First-principles data

[B3LYP] ordered Sr0.5Ca0.5F2 [#166]: calculated smallest direct gap = 9.586 eV
[HSE06@PBE] ordered GaP0.5As0.5 [#156], (10-10) in-plane biaxial strain of -3%, no out-of-plane cell relaxation: calculated smallest direct gap = 1.511 eV [measured: GaP0.5As0.5 (alloy, F-43m): smallest direct gap 2.04 eV (polycrystal, 1e+17 carriers per cm³, 300 K, electroreflectance)]
[DFT-PBE] KAu3S2 [C2/m], +2.25% uniaxial strain along [001]: calculated smallest direct gap = 1.310 eV
[DFT-PBEsol] alpha-CsCl [Pm-3m], +1% biaxial strain in the (111) plane: calculated smallest direct gap = 5.190 eV [measured: unstrained CsCl (CsCl type, Pm-3m): band gap 8.3 eV (mostly low-temperature values)]
[DFT-PBE] HfWO5 [#31], -0.5% (010) biaxial strain: calculated smallest direct gap = 0.858 eV
[hybrid DFT (HSE06)] ordered Mg0.2Zn0.8S0.8Se0.2 [#160]: calculated smallest direct gap = 2.862 eV
[HSE06+D3(BJ)] ordered CuIn0.5Al0.5O2 [#10]: calculated smallest direct gap = 2.666 eV
[DFT-PBE] InAlN2 [P3m1], +2% uniaxial strain along [0001]: calculated smallest direct gap = 0.703 eV [measured: Al0.5In0.5N (alloy, wurtzite, P63mc): optical gap 2.56 eV (film, sputtered on sapphire, degenerate n-type 10^20-10^21 cm-3, Burstein-Moss shifted)]
[hybrid DFT (HSE06)] ordered Ge0.25Si0.75 [#187]: calculated smallest direct gap = 1.407 eV
[RPBE] Na3BiSbCl9 [P3m1]: calculated smallest direct gap = 2.830 eV
[hybrid DFT (HSE06)] CdSb-type zinc monoantimonide, ε_[100] = +1%, uniaxial: calculated smallest direct gap = 0.951 eV
[PBE0@PBE] CsRbSnF6 [#156], -1% (10-10) biaxial strain: calculated smallest direct gap = 8.630 eV
[HSE06@PBE] RbNbWO6 [#74], at the lattice parameters of CsNbWO6: calculated smallest direct gap = 4.656 eV
[HSEsol] ScPbPI2 [P-6m2]: calculated smallest direct gap = 1.379 eV
[vdW-DF-C09] BaAl2ZrO6 [#155]: calculated smallest direct gap = 3.041 eV
[hybrid DFT (HSE06)] SiGe5N8 [Cc]: calculated smallest direct gap = 4.322 eV